Simulation summary

Q: What does rev-vdW-DF2 give for the dissociation of adsorbed O2 into 2 O adatoms on Ir(111) at a Cp coverage of 1.9 nm⁻² (periodic surface cell of 1.61 square nanometres) (remark: this method missed its lab check on clean surfaces' barriers; the layer has a lower arrangement that the search missed; the clean surface's cell may differ in width)?
A: The energy of the transition state less that on the clean surface, both relative to the gas is -0.17 eV.

Q: What does optB88-vdW//rev-vdW-DF2 give for the bond-breaking step CH3CH2OH* → CH3CHOH* + hydrogen adatom on molybdenum (110) with a preadsorbed N(CH3)2 density of 4.5 nm⁻² (periodic surface cell of 1.12 square nanometres) (remark: the same calculation in rev-vdW-DF2 missed its lab check on clean surfaces' barriers; the layer rearranges into a higher form than its reference, and a lower one may exist; it binds differently on the clean surface)?
A: The energy of the transition state less that on the clean surface, both relative to the gas is 0.64 eV.

Task: estimate the RPBE//rev-vdW-DF2 result for the surface dissociation step H2(ad) → 2 H(ad) on ruthenium(0001) with a pre-existing chlorine coverage of 6.9 atoms per nm² (periodic surface cell of 1.02 square nanometres) (remark: it binds differently on the clean surface).
Answer: energy of the transition state less that on the clean surface, both relative to the gas 0.69 eV

Q: What does RPBE//rev-vdW-DF2 give for SiH3Cl* dissociation to SiH3* + Cl* on the (10-12) face of Si-terminated TaSi2 carrying 3.9 N(CH3)2 per nm² (periodic surface cell of 1.53 square nanometres) (remark: the layer rearranges into a higher form than its reference, and a lower one may exist; it binds differently on the clean surface)?
A: The energy of the transition state less that on the clean surface, both relative to the gas is 2.13 eV.

Q: What does rev-vdW-DF2 give for the reaction Al(CH3CH(CH2)CH3)3* → Al(CH3CH(CH2)CH3)2* + CH3CH(CH2)CH3* on Al-terminated RuAl(100) precovered with 6.2 CO per nm² (periodic surface cell of 1.61 square nanometres) (remark: this method missed its lab check on clean surfaces' barriers; the barrier may be far too high, as the path may not begin at the reactant's lowest pose; the layer rearranges into a higher form than its reference, and a lower one may exist; the clean surface was searched harder than the layer; only an estimate, as no saddle converged; it binds differently on the clean surface)?
A: The energy of the transition state less that on the clean surface, both relative to the gas is 0.51 eV.

Task: estimate the RPBE//rev-vdW-DF2 result for AlH(CH3)2* → Al(CH3)2* + H* on Al-terminated θ-CuAl2(001) with 9.6 Cl/nm² preadsorbed (periodic surface cell of 1.46 square nanometres) (remark: the layer has a lower arrangement that the search missed; the surface itself rearranges; the layer rearranges into a higher form than its reference, and a lower one may exist; may include a further rebuilding of the surface; it binds differently on the clean surface).
Answer: energy of the transition state less that on the clean surface, both relative to the gas 0.44 eV

Task: estimate the r²SCAN+rVV10//rev-vdW-DF2 result for the transfer of one iodine atom from SiH2I2* to the surface, leaving SiH2I*, on Cl-modified CoSi(100) (Co/Si-terminated, 8.5 preadsorbed Cl/nm²) (periodic surface cell of 1.17 square nanometres) (remark: the same calculation in rev-vdW-DF2 missed its lab check on clean surfaces' barriers; the saddle has no imaginary mode on a rigid slab; the surface itself rearranges; the layer rearranges into a higher form than its reference, and a lower one may exist; the barrier may be too low, as DFT didn't follow the whole path; the slab's lower magnetic state isn't used; it binds differently on the clean surface).
Answer: energy of the transition state less that on the clean surface, both relative to the gas 4.59 eV

Q: What does RPBE//rev-vdW-DF2 give for the reaction (CH3)2NNH2* → N(CH3)2* + NH2* on Rh(111) precovered with 1.9 (EtCp) per nm² (periodic surface cell of 1.57 square nanometres) (remark: the clean surface's cell may differ in width)?
A: The energy of the transition state less that on the clean surface, both relative to the gas is 0.34 eV.

Q: What does RPBE//rev-vdW-DF2 give for the SiH3N(CH3)2* → N(CH3)2* + SiH3* step on Si-terminated C54 TiSi2(111) at an Cl pre-coverage of 10.3 nm⁻² (periodic surface cell of 1.36 square nanometres) (remark: the layer has a lower arrangement that the search missed; the barrier may be too high, as the path starts above the reactants' lowest state; the surface itself rearranges; counts from the reactant's rearranged layer; the top may be too high, as its layer is in a higher form than the reactant's; may include a further rebuilding of the surface; DFT didn't follow the whole path; it binds differently on the clean surface; the clean surface's value is doubtful)?
A: The energy of the transition state less that on the clean surface, both relative to the gas is 3.57 eV.

Task: estimate the RPBE//rev-vdW-DF2 result for the reaction Al(CH3)2Cl* → Al(CH3)Cl* + CH3* on Al/Sc-terminated Al3Sc(111) precovered with 2.5 (MeCp) per nm² (2.03 nm² cell) (remark: the surface itself rearranges; the layer rearranges into a higher form than its reference, and a lower one may exist; may include a further rebuilding of the surface; the clean surface's cell may differ in width).
Answer: energy of the transition state less that on the clean surface, both relative to the gas 1.31 eV

Q: What does r²SCAN+rVV10//rev-vdW-DF2 give for bond cleavage in SiHCl3* forming SiHCl2* + Cl* on Si-terminated tetragonal MoSi2(112) after preadsorption of 8.1 Cl atoms nm⁻² (periodic surface cell of 1.24 square nanometres) (remark: the same calculation in rev-vdW-DF2 missed its lab check on clean surfaces' barriers; the layer has a lower arrangement that the search missed; the surface itself rearranges; the layer rearranges into a higher form than its reference, and a lower one may exist; may include a further rebuilding of the surface; it binds differently on the clean surface)?
A: The energy of the transition state less that on the clean surface, both relative to the gas is 2.31 eV.

Q: What does r²SCAN+rVV10//rev-vdW-DF2 give for the reaction Co(tmeda)Cl2* → Co(CH3N(CH2)CH2CH2N(CH3)CH3)Cl2* + H* on Si-terminated CoSi2(111) precovered with 6.1 Co per nm² (1.49 nm² cell, tmeda: tetramethylethylenediamine) (remark: the same calculation in rev-vdW-DF2 missed its lab check on clean surfaces' barriers; the barrier may be too high, as the path starts above the reactants' lowest state; may include the slab's own magnetism; the clean surface was searched harder than the layer; the clean surface's value is doubtful; it binds differently on the clean surface)?
A: The energy of the transition state less that on the clean surface, both relative to the gas is -0.33 eV.